First-principles data

Crystal	Symmetry	Method	Result
Li4TaVO6	C2	r2SCAN+U shifted to the HSE06 gap	n∞ 1.95; electronic dielectric constant 3.81; refractive index n (λ = 589 nm) 1.99; Δn (long-wavelength limit) 0.119; 589 nm birefringence 0.135; Abbe value 33
rubidium bromate	R3m	r2SCAN shifted to the HSE06 gap	n∞ 1.73; electronic dielectric constant 3.01; refractive index n (λ = 589 nm) 1.76; Δn (long-wavelength limit) 0.209; 589 nm birefringence 0.226; Abbe value 37
HgC4N2H4Br2	Imma	r2SCAN+rVV10 shifted to the HSE06 gap	n∞ 1.96; electronic dielectric constant 3.84; refractive index n (λ = 589 nm) 2.03; Δn (long-wavelength limit) 0.223; 589 nm birefringence 0.247; Abbe value 17
K7O2I2Br	I4/mmm	r2SCAN+rVV10 shifted to the HSE06 gap	n∞ 1.68; electronic dielectric constant 2.83; refractive index n (λ = 589 nm) 1.73; Δn (long-wavelength limit) 0.010; 589 nm birefringence 0.008; direct absorption edge (α = 1 μm⁻¹) 2.56 eV
Bi3O3(AsO4)	R3m	r2SCAN shifted to the HSE06 gap + SOC	n∞ 2.24; electronic dielectric constant 5.02; refractive index n (λ = 589 nm) 2.35; Δn (long-wavelength limit) 0.089; 589 nm birefringence 0.112; Abbe value 14
LaBi3V4O16	C222	r2SCAN shifted to the HSE06 gap	n∞ 2.22; electronic dielectric constant 4.91; refractive index n (λ = 589 nm) 2.30; Δn (long-wavelength limit) 0.223; 589 nm birefringence 0.257; Abbe value 20
KSnBr2F	P21/m	r2SCAN+rVV10 shifted to the HSE06 gap	n∞ 2.03; electronic dielectric constant 4.14; refractive index n (λ = 589 nm) 2.13; Δn (long-wavelength limit) 0.310; 589 nm birefringence 0.377; Abbe value 15
RbIn3Br4	Cmmm	r2SCAN+rVV10 shifted to the HSE06 gap	n∞ 2.20; electronic dielectric constant 4.82; refractive index n (λ = 589 nm) 2.47; Δn (long-wavelength limit) 0.003; 589 nm birefringence 0.077; direct absorption edge (α = 1 μm⁻¹) 2.10 eV